Calculated properties

With rev-vdW-DF2, we obtain for HCO/Rh(211) with 1.7 acac nm⁻² preadsorbed (1.78 nm² cell, acac: acetylacetonate) a net QTAIM charge on the adsorbate of -0.27 e, an adsorption-induced work function shift Δφ of -0.01 eV and a highest unscaled harmonic adsorbate frequency ω<sub>max</sub> of 2828 cm^-1.

With LDA on r²SCAN+rVV10 geometries, we obtain for a slab model of the monoclinic HfO<sub>2</sub> (-111) surface (P21/c, free-standing, 6 cation layers) (neodymium doping in the second cation plane, 2 Nd in place of Hf plus 1 O vacancy per 44 Å², bare surfaces) (remark: the same calculation in r2SCAN+rVV10 missed its lab check; includes a move of the O vacancy to the surface) an E<sub>seg</sub> relative to the middle of the film (negative means favorable) of -0.536 eV per Nd.

Calculations on an O atom (bonded to 2 In and 1 Zn; 1.54 Å from the defect) at interstitial H (charge -1; as a hydroxyl; nearest metals In at 2.6 Å, In at 2.6 Å, In at 2.7 Å, In at 2.8 Å and In at 3.1 Å) in a-InGaZnO (In:Ga:Zn = 10:1:1) with LAK on r²SCAN geometries (remark: such values missed their lab check; a learned potential made the glass; it may ionize in a larger cell; metals trap two of the electrons, and in HSE06 such forms are almost never as stable as charge +1; the sign means little, as η is near 1) yield a C_Q(¹⁷O) of 4.61 MHz.

Calculations on a surface Hf atom (bonded to 5 O, and to O of the adsorbate; 1.0 Å below the adsorbate-free surface's top heavy atom) beside intact adsorbed acetone on HfO<sub>2</sub>(-111) (monoclinic, clean surface) (adsorbate coverage of 0.76 per nm²) with r²SCAN ΔSCF on r²SCAN+rVV10 geometries (remark: its lab check passed, but had no case like this; its calibration, in a metal, may not carry over; a bond of the surface opens; less sure for a transition metal in a compound) yield a binding energy E<sub>b</sub> of the hafnium 4f7/2 level with respect to the vacuum level of the surface without adsorbates (calibrated to one measured line) of 21.29 eV.

With transition-state theory on RPBE//r²SCAN+rVV10, we obtain for the reaction NH2(g) + H* → NH3(g) (abstraction by a radical) at a surface Si atom on H-terminated 3C-SiC(001)-(2×1) (1.52 nm² supercell) (remark: r2SCAN+rVV10 missed its lab check on barriers; a higher saddle may lie on the way) a base-10 logarithm of the per-site rate (s⁻¹, per free site) of barrier crossing from the gas at 1 Torr and 1100 °C of 3.8, a base-10 logarithm of the per-site rate (s⁻¹, per free site) of barrier crossing from the gas at 1 Torr and 1350 °C of 3.9 and a base-10 logarithm of the per-site rate (s⁻¹, per free site) of barrier crossing from the gas at 1 Torr and 1600 °C of 4.1.

With r²SCAN+rVV10, we obtain for the reaction NH3(g) + CH3* → NH2* + CH4(g) (exchange with a surface group; the molecule's H atom bonds to the surface group's C atom, and the rest of the molecule stays on the surface) at a surface Ga atom on clean GaN(10-10) apart from one Mg atom occupying the nearest like top-layer site not bonded to the site (H* on an N next to the site, 1.32 nm² cell) a change in activation energy on including ZPE, with the adsorbed state as the initial state of -0.15 eV, a ZPE correction to the transition state energy, referenced to the separated reactants of -0.03 eV, a zero-point correction to E<sub>ads</sub> before reaction of 0.13 eV and a zero-point energy correction to the reaction energy from the separated reactants to the separated products of 0.04 eV.

With ωB97M-V//r²SCAN+rVV10, we obtain for the reaction H2O(g) → OH* + H* (dissociative adsorption; OH goes to the Al atom and H to the Sb atom) at two bonded surface atoms (bare Al and bare Sb) on clean AlSb (110) facet (1.61 nm² supercell) (remark: r2SCAN+rVV10 missed its lab check on barriers) an activation barrier from the adsorbed state of 1.33 eV, a TS energy vs. separated reactants of 0.10 eV and a barrier for the reverse reaction of 1.04 eV.

With r²SCAN+rVV10, we obtain for the reaction Si-O + H2S → Si-SH + H-O of one molecule with one Si-O bond in glassy phosphosilicate network of composition Si<sub>32</sub>P<sub>4</sub>O<sub>74</sub> with 0.125 P atoms per Si (one site chosen for a low-lying TS, d(Si–O) = 1.62 Å, ∠Si–O–Si = 132°, 4 O on the attacked Si, 2 Si on the leaving O) (remark: the glass is a bond-switching model) a computed HOMO–LUMO gap at Γ of the initial molecule-free cell of 5.85 eV, a computed HOMO–LUMO gap of the reactant-complex cell at Γ of 4.24 eV, a computed E<sub>g</sub> (Γ point, TS) of 5.39 eV and a computed zone-center band gap of the reacted supercell of 4.92 eV.

Calculations on the etch step *Ti + *OH + HI(g) → *Ti-I + H2O(g) (HI turning OH into H2O) on hydroxylated anatase TiO2(001), with 4.7 terminal OH per nm² (1.28 nm² cell) with r²SCAN+rVV10 (remark: the saddle covers only a later part of the step; the saddle may be that of another motion) yield a titanium-iodine distance in the transition-state geometry, for the bond that forms of 4.02 Å, an oxygen-hydrogen distance in the transition-state geometry, for the bond that forms of 1.02 Å, an I-H separation at the saddle point (bond broken in the reaction) of 2.25 Å, an O-Ti separation at the saddle point (bond broken in the reaction) of 1.93 Å and an ω<sub>imag</sub> at the TS, lower bound on its absolute value of 33 cm^-1.

Calculations on the reaction Ru(C6H6)(chd)* → Ru(chd)* + C6H6* on Al-terminated RuAl(100) precovered with 6.2 CH3 per nm² (1.61 nm² cell, chd: 1,3-cyclohexadiene) with rev-vdW-DF2 yield a Ru-C separation at the saddle point for the dissociating bond of 2.84 Å, a TS imaginary mode frequency with a frozen slab (absolute value) of 29 cm^-1, a Q<sub>ads</sub>^TS (Bader, net) of -1.00 e and a change in forward activation energy on including zero-point energy of -0.04 eV.

Calculations on hcp Ru (10-13)[1-210] symmetric tilt grain boundary containing Ni (one segregated atom for every 0.67 nm² of boundary) with RPBE (remark: the same calculation in r2SCAN missed its lab check) yield a segregation energy at the preferred site with respect to the substitutional position in bulk Ru (negative = exothermic) of -0.41 eV.

With r2SCAN meta-GGA, we obtain for an In atom (with a share of the trapped electrons; neighbours O at 2.23, 2.34, 2.36 and 2.60 Å; nearest metal In at 3.09 Å; 1.5 Å from the defect) at an O vacancy with one H 4.4 Å away (charge -1; as H on metal; the missing O was bonded to 3 In; the metals nearest to the vacant site are In at 1.5 Å, In at 2.2 Å, Ga at 2.5 Å, In at 2.7 Å and In at 3.5 Å) in a-InGaZnO (In:Ga:Zn = 3:1:2) (remark: a learned potential made the glass; it may ionize in a larger cell; metals trap two of the electrons, and in HSE06 such forms are almost never as stable as charge +1; includes a lasting rearrangement of the glass) a gain ΔN<sub>s</sub> in sphere-integrated s-state occupation, referenced to the same atom in the defect-free system of 0.23.

Calculations on subsurface interstitial N under the Mo/Si-terminated tetragonal MoSi2(110) surface (the most weakly bound atom of an adsorbed layer of 9.3 N atoms/nm² (5 per cell), with the others left on the surface, most stable site up to 2.15 Å deep) with r²SCAN+rVV10 on rescaled rev-vdW-DF2 geometries (remark: the same calculation in rev-vdW-DF2 missed its lab check on pure metals; the layer reconstructs the surface, and other reconstructions may be lower; a whole plane shifted sideways, so it may depend on the slab's size; reference state: metastable, as a structure with another adatom moved lies lower) yield a relative energy (on-surface nitrogen taken as zero) of -0.96 eV.

Calculations on the band of the O-H stretch of hydrogen-bonded OH bonded to two La (one mode per cell) at the reacting site before the step O-H* + MoO2Cl2 → O-MoO2Cl* + HCl on La<sub>2</sub>O<sub>3</sub>(0001) (hexagonal, hydroxylated, 10.0 OH/nm²) (1.2 nm² surface cell) with rev-vdW-DF2 (remark: one of several forms of this termination) yield a ⟨d⟩ of the stretching bonds of 0.980 Å.

Calculations on H diffusion along the Σ11 (332)[1-10] symmetric tilt grain boundary in bcc Mo with r2SCAN meta-GGA (remark: this method missed its lab check) yield an energy penalty for substitutional occupancy by H relative to its most stable state there of 1.64 eV and an excess energy of H on an interstitial site over the most favorable H configuration there of 0.00 eV.

Calculations on selenium-substituted monoclinic Hf<sub>0.5</sub>Zr<sub>0.5</sub>O<sub>2</sub>, space group P21/c, with Se on 6.25% of anion sites (zero stress, one Hf<sub>16</sub>Zr<sub>16</sub>O<sub>60</sub>Se<sub>4</sub> special quasirandom structure (SQS)) with r²SCAN+rVV10 yield an average Born effective charge of Hf of 5.34 e, an average Born effective charge of Zr of 5.20 e, an average Born effective charge of O of -2.68 e and an average Born effective charge of Se of -1.89 e.

With r2SCAN meta-GGA, we obtain for Y on the Ga site neighboring a Ga vacancy defect in zinc blende gallium monophosphide in F-43m (lowest-energy structure on the migration pathway) (remark: not checked against measurements) a relaxation volume at charge -3, Fermi level at the top of the valence band of 3.3 Å^3 and a V<sub>rel</sub> (q = -3, E<sub>F</sub> = CBM) of 12.5 Å^3.

With r²SCAN with a full core hole, we obtain for an O atom (neighbours Ga at 1.83 Å (which has 4 O), Ga at 1.86 Å (4 O), In at 2.25 Å (6 O)) in a-InGaZnO<sub>4</sub> (low density, 5.53 g/cc) (melt-quench model no. 5, without defects, 1 eV smearing, energy calibration from the experimental ZnO peak position) (remark: such values missed their lab check; a learned potential made the glass) an oxygen K-edge XAS onset (0.25 Mb cross-section threshold) of 532.37 eV, a centroid energy of the O K-edge absorption spectrum between 528 and 548 eV of 538.71 eV, a position of the 1st of 4 absorption peaks at the O K edge of 534.6 eV, a position of the 2nd of 4 oxygen K-edge absorption peaks of 538.9 eV, a hν at O K-edge XAS peak 3 of 4 of 541.9 eV and a 4th peak energy in O K-XANES (of 4 peaks) of 544.3 eV.

Calculations on cubic SrTiO3 (Pm-3m) with Sb on 12.5% of the Ti sites (2.1×10²¹ cm⁻³) (periodic array of neutral dopants, at the undoped r2SCAN lattice, no spin-orbit coupling) with HSE06 on r²SCAN geometries (remark: this method missed its lab check; forms that distort the whole host were lower) yield an optical m* for n-type carriers of 0.783 m0 and a bare plasma energy of 1.92 eV.

Calculations on platinum (Pt) in Fm-3m (under uniaxial tension along [111], all other stress components relaxed) with r2SCAN meta-GGA (remark: this method missed its lab check; a lower, probably false magnetic state was set aside; sensitive to the electronic smearing; in r2SCAN an instability sets in before the peak) yield an ideal tensile strength (first maximum of the true stress) of 22.8 GPa and an ideal strength to Young's modulus ratio of 0.157.

With r2SCAN meta-GGA, we obtain for Mg migration by the vacancy mechanism in PtAl2 in Fm-3m (on Al's site, paired with a vacancy of Al) a Bader charge of Mg in the lowest-energy configuration of 1.58 e, a μ(Mg) in the lowest-energy state of 0 μB, a ΔV<sub>rel</sub> (ground state) of -0.6 Å^3, a nearest magnesium-platinum separation in the lowest-energy state of 2.62 Å and a nearest magnesium-aluminum separation in the lowest-energy state of 2.98 Å.

Calculations on an In atom (bonded to 5 O; 2.75 Å from the defect) at an O vacancy with one H 2.4 Å away (charge -1; as H on metal; the missing O was bonded to 2 In, 1 Ga and 1 Zn; the metals nearest to the vacant site are In at 1.7 Å, Ga at 1.9 Å, Zn at 2.3 Å, In at 2.6 Å and Zn at 3.4 Å) in a-InGaZnO (In:Ga:Zn = 1:3:6) with LAK on r²SCAN geometries (remark: such values missed their lab check, which had only other elements; a learned potential made the glass; it may ionize in a larger cell; metals trap two of the electrons, and in HSE06 such forms are almost never as stable as charge +1) yield a C_Q(¹¹⁵In) of 203 MHz.

With r²SCAN+rVV10, we obtain for an unsupported orthorhombic GeO<sub>2</sub>(001) film (α-PbO<sub>2</sub> type, Pbcn, 6 cation layers) (Miller indices referred to a 4.3 × 5.3 × 4.8 Å cell, 2×1 surface cell, 2 HF adsorbed per 46 Å² cell on each surface) (remark: not checked against measurements) a cation-plane spacing d(1–2), numbered from the outermost plane, mean of top and bottom of 2.391 Å, a cation-plane spacing d(2–3), numbered from the outermost plane, mean of top and bottom of 2.393 Å and a cation-plane spacing d(3–4), numbered from the outermost plane, mean of top and bottom of 2.385 Å.

With r²SCAN+rVV10 on r²SCAN geometries, we obtain for an extra Co atom in amorphous Sc2O3 (charge 0, mean over cells' lowest sites) (remark: not checked against measurements; a learned potential made the glass) an E<sub>sol</sub> (ref. bulk Co) of 2.11 eV and an insertion energy relative to an isolated Co atom of -2.78 eV.